Calculations on Mo substituting for Mn (site 1 of 2) in Mn3Rh2Se8 in C2/m (1 in 6) with r²SCAN (remark: not the ground state) yield a lattice parameter a of 12.62 Å, a b-axis length of 7.314 Å, a lattice parameter c of 6.463 Å, an average of the 6 shortest interatomic distances from the doping site of 2.615 Å and a relative variation of the volume per atom of -0.699 %. Calculations on the (010) face of KNaC2 in Pnma, no. 62 (t_film = 13.6 Å) with HSE06 yield a computed smallest direct gap of 4.585 eV. With HISS, we obtain for the (100) face of Cd4SSe2Te in I-42m, no. 121 (t_film = 15.3 Å) (remark: doubtful: the cell's symmetry or starting geometry may have kept it from a lower structure) a computed bandgap energy of 1.2 eV. With LDA, we obtain for CoTe2 in C2/m a density of electronic states g(E) within roughly 0.2 eV on either side of the Fermi level of 0.463 states/eV per atom. With r2SCAN+SOC, we obtain for Zr substituting for Ta (next to 6 Nb, 6 Ta and 2 W) in Ta5Nb5W2 in C2/m (1 in 15) a density of electronic states g(E) within roughly 0.4 eV on either side of the Fermi level of 1.134 states/eV per atom. As measured, undoped AgInSe2 (chalcopyrite, I-42d) has a band gap of 1.24 eV. With r2SCAN+rVV10, we obtain for Pb on the Ag site in AgInSe2 in R-3m, no. 166 (14.3% Pb doping) a computed max. energy gap near EF of 0.414 eV and a computed energy separation between the highest filled and lowest empty states of 0.000 eV. With AM05+U, we obtain for Lu substituting for Mo in scheelite-type CaMoO4 in I41/a (25% Lu) a net spin magnetisation per cell of 3 Bohr magnetons and a maximum atom-resolved spin moment of 0.568 Bohr magnetons. With GGA-PBEsol, we obtain for a neutral Rb interstitial in Rb4CuSi2O7 in P-1 (28-atom cell, from the pure elements) a formation energy E_f of -0.1 eV. Calculations on La6PS5 in C2/m, no. 12 with PET-MAD-S 1.6 (machine-learned potential) yield a bulk elastic modulus of 85 GPa. With HSE06, we obtain for Hf2TiPd4As4 in Pm a computed energy separation between the highest filled and lowest empty states of 0.000 eV. Calculations on a neutral Mo vacancy in α-MoB2 in P6/mmm (24-atom cell, Mo-rich) with GGA-PBEsol yield a formation energy E_f of 0.4 eV. Calculations on N on the O site (next to 3 Lu) in Y2LuScO6 in P-6m2, no. 187 (1 out of 18) with GGA-PBEsol yield a computed max. energy gap near EF of 2.167 eV and a computed energy separation between the highest filled and lowest empty states of 0.600 eV.